Calculated properties

Within AFQMC, BaTlSCl (R3m) is found to have a cohesive energy of 3.947 eV per atom. Ga2STe2 (Cm, No. 8) was studied in AFQMC, where its cohesive energy equals 3.244 eV per atom. Within AFQMC, KBiTeSe (R3m, No. 160) is found to have a cohesive energy of 2.912 eV per atom. InHS (P-1, No. 2) was studied in AFQMC, where its cohesive energy equals 3.082 eV per atom. InAlO3 (R3c, No. 161) was studied in AFQMC, where its cohesive energy equals 5.458 eV per atom. Within AFQMC, BaSrAsBr (R3m) is found to have a cohesive energy of 3.786 eV per atom. Within AFQMC, BaHBr2 (P2/m) is found to have a cohesive energy of 3.696 eV per atom. BaHSCl (P63mc, No. 186) was studied in AFQMC, where its cohesive energy equals 3.905 eV per atom. Within AFQMC, SrO (Pm-3m, No. 221) is found to have a cohesive energy of 4.816 eV per atom. When SrO (Fm-3m) is measured, the cohesive energy is 240 kcal/mol. Within AFQMC, NaAg2AlF6 (R-3, No. 148) is found to have a cohesive energy of 4.212 eV per atom. Within AFQMC, SrMg2P2 (P-3m1, No. 164) is found to have a cohesive energy of 3.513 eV per atom. Within AFQMC, SnGeSSe (Cm) is found to have a cohesive energy of 3.603 eV per atom. Within AFQMC, AgZnNO4 (I-4, No. 82) is found to have a cohesive energy of 3.240 eV per atom. SrSe2 (C2/c, No. 15) was studied in AFQMC, where its cohesive energy equals 3.848 eV per atom. CsBeAs (C2/m, No. 12) was studied in AFQMC, where its cohesive energy equals 2.966 eV per atom. chalcopyrite BeGeP2 was studied in AFQMC, where its cohesive energy equals 3.997 eV per atom. Within AFQMC, AgInGeO4 (I-4, No. 82) is found to have a cohesive energy of 4.334 eV per atom. wurtzite AlN (P63mc, No. 186) was studied in AFQMC, where its cohesive energy equals 5.855 eV per atom. In the lab, it shows a cohesive energy of 5.81 eV per atom (wurtzite). SiI4 (I-42m, No. 121) was studied in AFQMC, where its cohesive energy equals 2.494 eV per atom. In the lab, SiI4 (Pa-3) shows a cohesive energy of 2.18 eV per atom (heats of formation). SrCu2Se2 (P-3m1) was studied in AFQMC, where its cohesive energy equals 3.771 eV per atom. Within AFQMC, SrMg2TeO6 (R-3, No. 148) is found to have a cohesive energy of 4.706 eV per atom. Within AFQMC, Na2H2ClF3 (Pm) is found to have a cohesive energy of 3.452 eV per atom. Sr3AsP (P3m1) was studied in AFQMC, where its cohesive energy equals 3.486 eV per atom. Al4SeS3H4 (P1, No. 1) was studied in AFQMC, where its cohesive energy equals 3.634 eV per atom. Cu3As (Pm-3m) was studied in AFQMC, where its cohesive energy equals 3.029 eV per atom. Within AFQMC, B3P2Sb (P-4m2, No. 115) is found to have a cohesive energy of 4.761 eV per atom. PNO (P32, No. 145) was studied in AFQMC, where its cohesive energy equals 4.919 eV per atom. ordered BaGe0.5Si0.5N2 (I-4, No. 82) was studied in AFQMC, where its cohesive energy equals 4.919 eV per atom. Within AFQMC, SrMgO2 (P4/nmm, No. 129) is found to have a cohesive energy of 5.065 eV per atom. GaAlInBP4 (Pm) was studied in AFQMC, where its cohesive energy equals 4.026 eV per atom. NaCaAlH6 (F-43m, No. 216) was studied in AFQMC, where its cohesive energy equals 2.629 eV per atom. Within AFQMC, ZnHOF (Pmn21, No. 31) is found to have a cohesive energy of 3.682 eV per atom.